First-principles data

When gaseous HfMeCl2 (name: dichloro(methyl)hafnium) is calculated with ωB97M-V//ωB97X-D3(BJ), the Hf 5d share of the extra electron's orbital in the relaxed anion is 53 %, the Hf 6s share of the extra electron's orbital in the relaxed anion is 39 %, the share of the extra electron's orbital in the relaxed anion that lies outside the free atoms' occupied shells is 7 % and the root-mean-square radius of the extra electron's orbital in the relaxed anion is 2.1 Å. When a single Rh adatom on Ir(100) is calculated with transition-state theory on r2SCAN+rVV10 (remark: this method missed its lab check on barriers; the prefactor is assumed, and may be tenfold off), the rate per path of exchange with a surface atom (25 °C) is 2.1e-06 s⁻¹, the rate per path of exchange with a surface atom (100 °C) is 0.0091 s⁻¹, the rate per path of exchange with a surface atom (250 °C) is 130 s⁻¹ and the rate per path of exchange with a surface atom (400 °C) is 26000 s⁻¹. When Rh(acac)3 adsorbed on hydroxylated α-Al2O3(0001), with 15.3 bridging OH per nm² (coverage 0.73 per nm², intact) is calculated with RPBE-D3//r2SCAN+rVV10 (remark: not checked against measurements), the adsorption energy (negative if bound) is -0.98 eV. When the reaction SiH2Br* → SiH2* + Br* on Mo/Si-terminated tetragonal MoSi2(110) is calculated with rev-vdW-DF2 (remark: not checked against measurements), the reaction energy (each species adsorbed separately) is -0.50 eV. When the reaction [C4H12NSi]* + Ru(dmbd)(CO)3 → [C4H12NSi]Ru(dmbd)(CO)2* + CO (Ru(dmbd)(CO)3 = tricarbonyl(2,3-dimethylbutadiene)ruthenium) at a full inhibitor layer of bis(dimethylamino)dimethylsilane (bound by SiMe2(NMe2)2 + H* → SiC4H12N* + C2H7N; 2.1 per nm²) on a-SiO2 with an OH site density of 4.1 sites/nm² (cell footprint 1.45 nm², gas pressure set to 10 Pa) is calculated with transition-state theory on rev-vdW-DF2//r2SCAN+rVV10 (remark: not checked against measurements; an unconfirmed saddle; one patch of a glass that a learned potential made; the slab has a lower form; with estimated vibrations), the Arrhenius activation energy of the reaction from the adsorbed state (250 °C) is 1.83 eV, the log10 of the rate constant of the reaction from the adsorbed state in s⁻¹ (250 °C) is -6.6, the log10 of the reverse rate constant in s⁻¹ (250 °C) is 7.6 and the log10 of the reaction probability per collision (250 °C) is -19.6. When the oxygen-hydrogen pair (O_N–H_i) in wurtzite aluminium nitride (P63mc) (charge +1, spin 1/2, about Cs symmetry, nucleus: N with 4 Al at 1.89 to 1.92 Å and 1 H at 2.14 Å, 2.14 Å from the atom with the most spin) is calculated with HSE06 hybrid DFT (remark: this charge is never the stable one), the principal ¹⁴N hyperfine value (smallest in size) is 5.79 MHz, the principal ¹⁴N hyperfine value (middle in size) is 5.81 MHz, the principal ¹⁴N hyperfine value (largest in size) is 14.6 MHz and the core-polarization part of the isotropic ¹⁴N hyperfine coupling is -2.59 MHz. We ran a mean-field microkinetic model on optB88-vdW//rev-vdW-DF2 (worse than guessing on published processes) on thermally activated (plasma-free) ALD of NiSi2 on NiSi2(111) with Si termination, half-cycles in the order Ni(CH2CHCH2)2, SiH3Cl (doses: 10 Pa for 2 s then 100 Pa for 10 s, with 5 s purges) (remark: this model missed its lab check; growth from the precursor alone may be false; the model has no sink for the precursor's carbon, so any that stays limits growth; saturation is unsure, as dense layers rebuild the surface; self-limited growth, off the film's composition; may be a numerical spike; growth that counts as self-limited may still rise with the dose) and found that its net Ni growth per cycle (300 °C) is 8.2 atoms/nm² and its net Si growth per cycle (300 °C) is 0.58 atoms/nm². When the reaction [C5H6O2]H* + Ru(dmpd)2 → [C5H6O2]Ru(dmpd)* + Hdmpd (Ru(dmpd)2 = bis(2,4-dimethylpentadienyl)ruthenium) at a full inhibitor layer of acetylacetone (enol) (bound by Hacac → C5H7O2* + ½ H2; 2.5 per nm²), less one molecule per cell, on bare Ru(0001) (1.57 nm² cell, gas at 10 Pa) is calculated with transition-state theory on r2SCAN+rVV10 (remark: not checked against measurements; from a constrained structure, not a true saddle; with estimated vibrations), the log10 of the prefactor of the reaction from the adsorbed state in s⁻¹ (250 °C) is 12.3 and the log10 of the rate constant of the reaction from the adsorbed state in s⁻¹ (250 °C) is -1.2. We ran PBE0-D3(BJ)//ωB97X-D3(BJ) on an intermediate complex in the gas-phase conversion of IrCl(CO)3 and Si2H6 into Ir(SiH3)(CO)3 and SiH3Cl (singlet, whose only reacting bonds are the old Ir-Cl and the new Ir-Si, off the path) (remark: not checked against measurements) and found that its enthalpy at 298 K relative to the separated reactants is -96.3 kJ/mol. We ran r2SCAN+rVV10//rev-vdW-DF2 on CH3NHCH2CH2N(CH3)CH3* dissociation to CH3N(CH3)CH2CH2NCH3* + H* on the NiSi(111) surface exposing both Ni and Si (remark: not checked against measurements) and found that its reaction energy (each species adsorbed separately) is -0.72 eV. We ran scalar-relativistic r2SCAN on an isolated neutral Fe–Ga atom pair (lowest state found, positive when the dipole vector (− to +) points toward Ga) and found that its dipole moment (0.25 Å apart) is -0.19 D, its dipole moment (0.3 Å apart) is 0.03 D, its dipole moment (0.35 Å apart) is -0.57 D, its dipole moment (0.4 Å apart) is -1.07 D, its dipole moment (0.45 Å apart) is -1.32 D and its dipole moment (0.5 Å apart) is -1.37 D. When an O vacancy near an interface of the HfO2/SiO2/Si(110) stack (in a-HfO2, 2.9 Å from interface 2, the first SiO2–HfO2 interface, 4-fold Hf-coordinated site) is calculated with HSE06 hybrid DFT (remark: one site in one model; one charge is only metastable; the defect moves or rebonds away from this site; a nearby site is lower; a lower state of another sort isn't counted; a lower structure may be missing; this method missed its lab check), the transition level above valence band of Si (+2/+1) is 2.87 eV, the transition level below conduction band of Si (+2/+1) is -1.74 eV, the transition level above valence band of amorphous SiO2 (+2/+1) is 6.58 eV, the transition level below conduction band of amorphous SiO2 (+2/+1) is 0.89 eV, the transition level above valence band of amorphous HfO2 (+2/+1) is 5.64 eV and the transition level below conduction band of amorphous HfO2 (+2/+1) is -0.08 eV.